{"formula": "NbWMo2S8", "sg": "P-6m2, no. 187", "xc": "LDA", "volume [Å³ per atom]": 17.3}
{"formula": "Au3Ag3Sn2", "sg": "Amm2", "xc": "LDA", "remark": "doubtful", "density of states within about 0.2 eV of the Fermi level [states/eV per atom]": 0.241}
{"formula": "InGaNSb", "sg": "Pmm2, no. 25", "xc": "PBE", "remark": "without LO-TO splitting", "highest zone-center phonon [cm⁻¹]": 520}
{"formula": "ZrMoO4", "sg": "P21, no. 4", "case": "+3% uniaxial strain along [001]", "xc": "PET-OMAD-S (machine-learned potential)", "energy relative to the unstrained cell [meV/atom]": 5.269, "uniaxial stress, positive in tension [GPa]": 4.596}
{"formula": "Sr3HfCr2O9", "sg": "C2/m, no. 12", "xc": "PBE+U", "formation energy [eV per atom]": -3.00}
{"formula": "InAlN2", "sg": "P3m1", "case": "-1% biaxial strain in the (0001) plane", "xc": "PBE", "lattice constant a [Å]": 3.314, "lattice constant c [Å]": 16.51, "density [g/cm³]": 5.386, "mean distance to the nearest neighbour [Å]": 1.987, "shortest distance from Al to its first shell of neighbours [Å]": 1.880, "longest distance from Al to its first shell of neighbours [Å]": 1.993}
{"formula": "CdMnO2", "sg": "R-3m", "case": "+2.4% biaxial strain in the (0001) plane", "xc": "SevenNet-l3i5 (machine-learned potential)", "volume [Å³ per atom]": 12.8}
{"formula": "Sr2ZrRuO6", "sg": "I4/m", "case": "at 4.5 GPa", "xc": "SevenNet-0 (machine-learned potential)", "volume [Å³ per atom]": 13.1}
{"formula": "wurtzite AlSb", "sg": "P63mc, no. 186", "case": "started as wurtzite", "xc": "PBE", "density [g/cm³]": 4.099, "mean distance to the nearest neighbour [Å]": 2.692, "lattice constant a [Å]": 4.389, "lattice constant c [Å]": 7.223, "shortest distance from Al to another atom [Å]": 2.692, "lab value": "AlSb (F-43m): density 4.26 g/cm³ (300 K)"}
{"formula": "Sc3InN4", "sg": "Pm-3m", "case": "-2.4% biaxial strain in the (001) plane, other dimensions held", "xc": "WC", "remark": "doubtful: the gap is so narrow that the bands may be inverted", "electron effective mass [electron masses]": 0.26}
{"formula": "Tl3Ga3Se4Te2", "case": "atomically thin sheet", "xc": "rev-vdW-DF2", "calculated band gap [eV]": 0.67}
{"formula": "Sn7Se6Te", "sg": "C2/m", "case": "on the lattice of Ge7Se6Te", "xc": "PBEsol", "calculated band gap [eV]": 0.00}
{"formula": "CsRb3F2Br2", "sg": "I4/mmm, no. 139", "xc": "PBE", "volume [Å³ per atom]": 36.8}
{"formula": "Ba3V2O7", "sg": "I4/mmm, no. 139", "case": "on the lattice of Ba3Zr2O7", "xc": "PBE", "calculated band gap [eV]": 0.00}
{"formula": "BiAl3O6", "sg": "Cm, no. 8", "xc": "PBE", "density [g/cm³]": 5.295, "mean distance to the nearest neighbour [Å]": 1.880, "lattice constant a [Å]": 14.75, "lattice constant b [Å]": 2.978, "lattice constant c [Å]": 5.842, "β of the conventional cell [°]": 109.4}
{"formula": "Ga2TeSe", "sg": "P-3m1, no. 164", "xc": "PET-OMAD-S+D3(BJ) (machine-learned potential)", "lowest optical phonon at the zone centre (negative if imaginary) [cm⁻¹]": 15.11}
{"formula": "In2PAs", "sg": "Pmm2, no. 25", "case": "+3% biaxial strain in the (001) plane", "xc": "PET-OMAD-S (machine-learned potential)", "volume [Å³ per atom]": 27.4}
{"formula": "HfMoNb2N4", "sg": "Pmm2, no. 25", "xc": "PBE", "density of states within about 0.2 eV of the Fermi level [states/eV per atom]": 0.182}
{"formula": "InGaAlP3", "sg": "Cm, no. 8", "xc": "GFN1-xTB (tight binding)", "bulk modulus [GPa]": 72}
{"formula": "KMgP", "sg": "P4/nmm, no. 129", "xc": "RPBE", "shear modulus (Hill average) [GPa]": 19.02, "Young's modulus (Hill average) [GPa]": 45.87, "elastic constant C11 [GPa]": 69.24, "elastic constant C12 [GPa]": 8.03, "elastic constant C13 [GPa]": 14.24}
{"formula": "CdBeSSe", "sg": "P3m1, no. 156", "xc": "RPBE", "formation energy [eV per atom]": -0.49}
{"formula": "CdBr2", "case": "sheet, on the lattice of CdCl2", "xc": "PBEsol", "mean distance to the nearest neighbour [Å]": 2.740, "height between the outermost atoms [Å]": 3.270, "mean distance from the Br site to its 3 nearest neighbours [Å]": 2.740}
{"formula": "Pb2Ag2CTe", "sg": "P-6m2, no. 187", "case": "on the lattice of Ba2Ag2CTe", "xc": "PBEsol", "calculated band gap [eV]": 0.00}
{"formula": "In6AlAs7", "sg": "I-4m2", "case": "-3% uniaxial strain along [110]", "xc": "PBEsol", "energy relative to the unstrained cell [meV/atom]": 3.713, "uniaxial stress, positive in tension [GPa]": -1.407}